Simulation summary

## third transition state in the aqueous cleavage of the Zn-O bond of Zn(OH)(H2O)2-OSn(OH)3 (a cluster model of an oxide of In, Ga, Zn or Sn, such as IGZO or ITO) by H2O2 (keeping its O-O bond), 3 further explicit waters, etchant at 1 mol/L, a path on which the metal first binds the new group; at this point: Zn-O breaks
ωB97M-V/SMD//B3LYP-D4 results
WBI of the Zn–O bond to the leaving group: 0.03
IAO charge on the central Zn atom: 1.56 e
IAO charge on the leaving O: -0.92 e